When the C(i) defect in Hf16.67O66.67Si16.67 glass (mean over sites) is calculated with hybrid DFT (HSE06) (remark: this method missed its lab check; a learned potential made the glass), the -2 → -1 charge transition level above the valence band top, atoms fixed in the relaxed structure of charge state -2 is 2.42 eV, the vertical transition level (-2 → -1), depth below the conduction band minimum is 3.52 eV, the -3 → -2 charge transition level above the valence band top, atoms fixed in the relaxed structure of charge state -3 is 2.46 eV and the vertical transition level (-3 → -2), depth below the conduction band minimum is 3.48 eV.